DFT results

r2SCAN ΔSCF on r2SCAN+rVV10 geometries run on hydroxylated monoclinic HfO2(-111), with 2.3 terminal OH and 2.3 bridging OH per nm², C atom (bonded to 2 H, C and Ru, and to Hf of the surface) of intact adsorbed (2,4-dimethylpentadienyl)(ethylcyclopentadienyl)ruthenium, coverage 0.76 per nm² (remark: not checked against measurements) finished: core-level C 1s binding-energy shift (relative to C bonded to 2 H, C and Ru in gaseous Ru(EtCp)(dmpd)) = -0.15 eV, initial-state part of the C 1s shift (relative to C bonded to 2 H, C and Ru in gaseous Ru(EtCp)(dmpd)) = 0.93 eV, final-state (screening) part of the C 1s shift (relative to C bonded to 2 H, C and Ru in gaseous Ru(EtCp)(dmpd)) = -1.08 eV
PBEsol ΔSCF on r2SCAN+rVV10 geometries run on (101)-oriented α-cristobalite SiO₂ with a single-silanol surface concentration of 4.9 × 10¹⁴ cm⁻², C atom (in CH3; bonded to 3 H, and to Si of the surface) of reacted GaMe (split into GaHO (with OH from the slab, with no bond to the surface) and CH3 (on Si)), at a coverage of 0.61/nm² (remark: not checked against measurements; other products may be lower) finished: core-level C 1s binding-energy shift (relative to C bonded to 3 H and Ga in gaseous GaMe) = 0.37 eV
RPBE ΔSCF on r2SCAN+rVV10 geometries run on pristine Ru(0001), C atom (in C2H5Zn; bonded to 3 H and C) of the adsorbed product of the step ZnEt2 → ZnEt* + Et*, at a coverage of 0.99/nm² (remark: not checked against measurements; the product may have lower forms; a charge-transfer final state, so the main line may lie higher) finished: C 1s binding energy plus adsorbate-free surface work function, minus the 1s binding energy of C bonded to 3 H and C in gaseous diethylzinc = -1.26 eV